According to rev-vdW-DF2, solid Li(C12H25Si2)(tmeda) (C12H25Si2 has SMILES C[Si](C)(C)C1=C[C-]([Si](C)(C)C)CCC1) (molecular crystal, space group Pna21, 4 formula units per primitive cell, an ordered model of a disordered crystal) has an average lithium–carbon bond length of 2.300 Å, an average lithium–nitrogen bond length of 2.138 Å, a min. intermol. C-H dist. of 2.55 Å, a smallest intermolecular H–H separation of 2.11 Å and a min. intermol. Si-H dist. of 3.42 Å.
According to DFT (PBEsol), the band of the umbrella of GeH3 bonded to Ge (one mode per cell) at the reacting site after the step GeH4(g) → GeH3* + H* (at the two atoms of one dimer (bare Ge and bare Ge)) on bare Ge(001)-2×1 (cell covering 2.6 square nanometres) (remark: not checked against measurements; the product may have lower forms) has an IR intensity per cell with the field normal to the surface of 100 km/mol.